Computed values

HSE06//r2SCAN+rVV10 run on GaAs (110) surface, bare before adsorption, with 13.3 × 10¹⁴ Cl atoms/cm² adsorbed, 1.35 nm² slab cell (remark: a rebuilt layer, which a real surface needn't reach; r2SCAN+rVV10 missed its lab check on level shifts) finished: ΔE_vac vs. the unmodified surface (referenced to the potential deep in the slab) = 2.04 eV
r2SCAN+rVV10 run on polar orthorhombic HfO₂ (space group 29) with cation-site Ca at 9.38% and compensating O vacancies on 4.69% of the O sublattice, fully relaxed Hf₂₉Ca₃O₆₁ supercell, one special quasi-random structure (remark: the polar phase is strongly distorted; a more distorted form of the stress-free polar phase is lower) finished: Bader charge of Ca (average) = 1.59 e, Bader charge of Hf (average) = 2.72 e, Bader charge of O (average) = -1.37 e
rev-vdW-DF2//r2SCAN+rVV10 run on a-Al₂O₃ with a surface OH coverage of 7.2 per nm², AsH3 adsorbed, in-plane cell area 1.11 nm² (remark: not checked against measurements; one patch of a glass that a learned potential made; the slab has a lower form) finished: adsorption energy of the intact molecule, negative when bound = -0.34 eV
HSE06-D3(BJ)//r2SCAN+rVV10 run on a-HfO₂ with a surface OH coverage of 6.7 per nm², methoxo(methyl)bis(methylcyclopentadienyl)hafnium adsorbed on a full inhibitor layer of acetylacetone (enol) (bound by Hacac + OH* → C5H7O2* + H2O; 3.3 per nm²), less one molecule per cell,, in-plane cell area 1.19 nm² (remark: not checked against measurements; one patch of a glass that a learned potential made) finished: adsorption energy of the intact molecule, negative when bound = -0.93 eV
LAK on r2SCAN geometries run on amorphous phase of InGaZnO₄ (3 K/ps quench), O atom (bonded to 1 In and 2 Ga; 2.88 Å from the defect) at an O vacancy holding one H (charge -1; as H on metal; the missing O was bonded to 2 In and 1 Ga; nearest metals Ga at 1.7 Å, In at 1.8 Å, In at 2.2 Å, Ga at 3.3 Å and Zn at 3.5 Å) (remark: such values missed their lab check; a learned potential made the glass; it may ionize in a larger cell; metals trap two of the electrons, and in HSE06 such forms are almost never as stable as charge +1) finished: ¹⁷O C_Q = 4.19 MHz
r2SCAN + Boltzmann transport run on β1-Cu3Al (Fm-3m) (remark: this method missed its lab check; the phonons aren't converged; the lattice has imaginary phonons at 295 K in one or more functionals) finished: EMFP at 295 K (ρλ product / phonon-limited resistivity) = 16.7 nm, current-weighted mean electron scattering length λ_mfp at 295 K = 17.4 nm
scalar-relativistic r2SCAN run on an isolated pair of neutral Cs and Ir atoms, lowest electronic state found, relative to the separate atoms (remark: not checked against measurements; lacks spin-orbit coupling, which matters here) finished: interaction energy ΔE_int at 1.2 Å = 133.3 eV, interaction energy ΔE_int at 1.3 Å = 84.13 eV, interaction energy ΔE_int at 1.4 Å = 52.79 eV, interaction energy ΔE_int at 1.5 Å = 32.62 eV, interaction energy ΔE_int at 1.6 Å = 19.59 eV, interaction energy ΔE_int at 1.8 Å = 5.852 eV
r2SCAN+rVV10 run on dried amorphous SiO2, with strained, exposed Si and 1.4 free OH per nm², reaction [C6H5N]H* + MoCl5 → [C6H5N]MoCl4* + HCl at a full inhibitor layer of aniline (bound by aniline → C6H6N* + H*; 1.4 per nm²), 1.45 nm² cell (remark: one patch of a glass that a learned potential made; the slab has a lower form) finished: q_Bader of the reacting N atom at the transition state = -1.56 e, q_Bader of the reacting H atom at the transition state = 0.42 e, q_Bader of the reacting Mo atom at the transition state = 2.01 e, q_Bader of the reacting Cl atom at the transition state = -0.55 e
transition-state theory on rev-vdW-DF2//r2SCAN+rVV10 run on bare TiN(100) slab, pivalic acid adsorbed, in-plane cell area 1.16 nm² (remark: not checked against measurements) finished: Arrhenius activation energy Ea,des for desorption of the intact molecule, T = 250 °C = 1.10 eV, log10 of the first-order rate constant for molecular desorption in s⁻¹ at 150 °C = 4.7, log10 of the first-order rate constant for molecular desorption in s⁻¹ at 250 °C = 7.2, log10 of the first-order rate constant for molecular desorption in s⁻¹ at 350 °C = 8.9, log10 of the first-order rate constant for molecular desorption in s⁻¹ at 450 °C = 10.1
DFT-r2SCAN run on O vacancy with added F near the amorphous HfO₂/amorphous SiO₂ interface, 1.2 angstroms inside the HfO₂ (amorphous) from interface 1 (remark: one site in one model; includes a wider rearrangement of the stack; not checked against measurements) finished: Eb(F) referenced to F interstitial 4.7 Å inside a-HfO₂, bound > 0, EF = EC of a-HfO₂ = -0.82 eV
optB88-vdW//r2SCAN+rVV10 run on pristine Mo(110), reaction Ru(tmm)(CO)3 → Ru(tmm)(CO)3* (between the inhibitors; Ru(tmm)(CO)3 = tricarbonyl(trimethylenemethane)ruthenium) at a full inhibitor layer of (dimethylamino)trimethylsilane (bound by SiMe3(NMe2) → SiC5H14N* + ½ H2; 2.0 per nm²), in-plane cell area 1.54 nm² (remark: not checked against measurements; the inhibitors move aside, over an unknown barrier; the top may be a constrained point on the way into the layer) finished: saddle-point energy relative to the isolated reactants = 0.28 eV
HSE06 on r2SCAN geometries run on a-InZnO (In:Zn = 1:2), O atom (bonded to 2 In and 2 Zn; 2.77 Å from the defect) at interstitial H (charge -1; as H on metal; nearest metals In at 1.9 Å, In at 1.9 Å, In at 3.1 Å, Zn at 3.1 Å and Zn at 3.2 Å) (remark: such values missed their lab check; a learned potential made the glass; usually not the lowest form at this charge) finished: ¹⁷O C_Q = 2.90 MHz